First-principles data

1. AsGaInSb [No. 17], (110) facet, d_slab = 17.3 Å: optPBE-vdW IP 4.77 eV
2. CaI6Sr2 [No. 12], 2D sheet, 1-layer-thick film: TASK IP 7.39 eV
3. HfO4V [No. 12], (100) facet, d_slab = 12.1 Å: hybrid DFT (HSE06) IP 6.51 eV
4. At2Sn [No. 186], 2D sheet, 1-layer-thick film: r2SCAN+rVV10 IP 5.57 eV
5. Bi3InSe6 [No. 36], (110) facet, d_slab = 8.9 Å: SCAN+rVV10 IP 5.75 eV
6. Cs2Rb2HgBi2 [R-3m], (11-20) surface, 15.9 Å film: MS0 IP 2.72 eV
7. AlCu2InS4 [No. 121], (100) facet, d_slab = 8.1 Å: DFT (r2SCAN) IP 5.09 eV
8. AgAuTe [No. 12], (001) facet, d_slab = 11.1 Å: DFT (r2SCAN) IP 5.21 eV
9. AcOH [F-43m], (110) surface, 4.1 Å film: DFT (r2SCAN) IP 4.39 eV
10. BaCrO4Sr [No. 11], (010) facet, d_slab = 5.8 Å: hybrid DFT (HSE06) IP 4.58 eV
11. CrF6Mg [No. 149], (11-20) facet, d_slab = 7.2 Å: DFT (r2SCAN) IP 8.63 eV
12. MgZn3SeTe3 [Cm], (010) surface, 10.7 Å film: DFT (PBEsol) IP 5.41 eV
13. AuBa2IO2 [No. 166], (11-20) facet, d_slab = 8.7 Å: DFT (PBEsol) IP 3.71 eV
14. S2Se2SnZr [No. 12], 2D sheet, N = 2 layers: r2SCAN+D3(BJ) IP 6.49 eV
15. Br2CdCl2Rb2 [No. 139], (100) facet, d_slab = 10.4 Å: DFT (LDA) IP 6.27 eV
16. AlNbO4 [No. 13], (001) facet, d_slab = 12.2 Å: DFT (r2SCAN) IP 6.99 eV
17. CaAl2Si2-type BaMg2As2 [P-3m1], (11-20) surface, 11.2 Å film: DFT (LDA) IP 3.84 eV
18. I6Mg2Mn [No. 162], 2D sheet, 1-layer-thick film: hybrid DFT (HSE06) IP 6.80 eV
19. UO2F2 [R-3m], sheet, 4 layers: HSE06+D3(BJ) IP 10.27 eV
20. AgO8ScTe2 [No. 65], (010) facet, d_slab = 10.7 Å: DFT (r2SCAN) IP 5.84 eV
21. ordered In0.5Al0.5N [No. 33], (010) facet, d_slab = 6.6 Å: DFT (r2SCAN) IP 5.66 eV
22. Na6AsBi [P-6m2], (11-20) surface, 13.1 Å film: DFT (r2SCAN) IP 3.57 eV
23. ordered InTe0.75S0.25, 2D sheet: DFT (r2SCAN) (remark: doubtful) IP 5.89 eV
24. Ca5S6Sr [No. 12], (010) facet, d_slab = 18.1 Å: DFT (PBEsol) IP 4.48 eV